Computed values

compound, symmetry, functional, remark, result
ZnSnSbP, Cc, r2SCAN+rVV10 and r2SCAN, signs depend on the cell's orientation, piezoelectric stress constant (e31) 0.07 C/m2; piezoelectric stress constant (e32) -0.05 C/m2; piezoelectric stress constant (e33) -0.01 C/m2; piezoelectric stress constant (e35) -0.02 C/m2
FeSi4As4, P1, DFT-r2SCAN, signs depend on the cell's orientation, piezoelectric stress constant (e21) -0.04 C/m2; piezoelectric stress constant (e22) 0.08 C/m2; piezoelectric stress constant (e23) 0.07 C/m2; piezoelectric stress constant (e24) 0.00 C/m2; piezoelectric stress constant (e25) 0.05 C/m2; piezoelectric stress constant (e26) 0.05 C/m2